Calculated properties

We ran HISS on NiCuTe in P4/nmm and found that its density of states within about 0.2 eV of the Fermi level is 0.297 states/eV per atom.